{"formula": "a-Ti-Zr-O (cation ratio Ti:Zr = 83:17)", "xc": "r²SCAN+rVV10", "remark": "a learned potential made the glass", "density [g/cm³]": 4.314, "Young's modulus [GPa]": 131, "mean coordination of the cations": 5.90, "mean bond length [Å]": 1.984, "formation energy [eV/atom]": -3.36}
{"formula": "amorphous Y36Si35Al29 oxynitride with 25% N", "xc": "r2SCAN", "remark": "a learned potential made the glass", "formation energy [eV/atom]": -2.789}
{"formula": "a-La-Hf-O-N (cation ratio La:Hf = 91:9, N/(N+O) = 0.05)", "xc": "r²SCAN+rVV10", "remark": "a learned potential made the glass", "density [g/cm³]": 6.445, "Young's modulus [GPa]": 80.8, "mean coordination of the cations": 6.18, "mean bond length [Å]": 2.424, "formation energy [eV/atom]": -3.55}
{"formula": "a-Ga–Ge–Te–Se (8 at.% Ga, 20 at.% Ge, 56 at.% Te and 16 at.% Se)", "xc": "r²SCAN with HSE06's shift", "remark": "a learned potential made the glass", "refractive index at 1550 nm": 3.915}
{"formula": "amorphous Si37La36Al20Ta7 oxide", "xc": "a learned potential", "density [g/cm³]": 4.473, "number density [atoms/nm³]": 69.65, "mean coordination of the cations": 5.366}
{"formula": "a-In–Ge–Te (14 at.% In, 50 at.% Ge and 36 at.% Te)", "xc": "r2SCAN", "remark": "a learned potential made the glass", "static dielectric constant": 27.5}
{"formula": "a-SiC (atomic ratio Si:C = 8:92, 3.226 g/cm3)", "xc": "r²SCAN+rVV10", "remark": "a learned potential made the glass", "Young's modulus [GPa]": 644, "mean coordination": 3.84, "mean bond length [Å]": 1.600, "formation energy [eV/atom]": 0.591, "pressure [GPa]": 12}
{"formula": "a-ZrBiPbOx (Zr:Bi:Pb = 50:30:20)", "xc": "r²SCAN+rVV10", "remark": "a learned potential made the glass", "density [g/cm³]": 6.706, "Young's modulus [GPa]": 64.2, "mean coordination of the cations": 5.55, "mean bond length [Å]": 2.213, "formation energy [eV/atom]": -2.59}
{"formula": "a-Ge–As–S (15 at.% Ge, 19 at.% As and 66 at.% S)", "xc": "r²SCAN+D3", "remark": "a learned potential made the glass", "formation energy [eV/atom]": -0.166}
{"formula": "a-Si-B-Mg-O-N (cation ratio Si:B:Mg = 59:27:14, N/(N+O) = 0.06)", "xc": "r2SCAN", "remark": "a learned potential made the glass", "static dielectric constant": 4.84}
{"formula": "amorphous P10Se90", "xc": "r2SCAN", "remark": "a learned potential made the glass", "static dielectric constant": 9.95}
{"formula": "amorphous Ge21Sb13Se40Te26", "xc": "r2SCAN", "remark": "a learned potential made the glass", "static dielectric constant": 15.3}